First-principles data

formula; symmetry; system; method; result
VTaN; P3m1, #156; point defect Mo_Ta, 1 in every 9 substituted; r2SCAN; "unit-cell parameter a 2.984 Å; unit cell dimension c 4.632 Å; mean distance between the dopant and its 3 nearest neighbours 2.163 Å; relative variation of the volume per atom -0.583 %"
WMoS2Se2; -; Sb substituting for Se (next to 2 Mo and 1 W) in a sheet, 1 in 12; r2SCAN; "unit-cell parameter a 3.250 Å; b-axis lattice constant 5.632 Å; thickness between the outermost atoms 3.576 Å; ΔA_atom/A_atom 0.091 %"
AlPt₄Sr₂Ge₃; P4̄m2, #115; -; r2SCAN; "unit-cell parameter a 4.351 Å; unit cell dimension c 10.35 Å"
Ag₂SiSeTe₂; Cmc2₁, #36; -; HSE06; "unit-cell parameter a 13.21 Å; b-axis lattice constant 7.555 Å; unit cell dimension c 6.881 Å; ρ_calc 5.590 g cm⁻³; mean nearest-neighbour distance 2.515 Å; minimum distance between any two atoms 2.354 Å"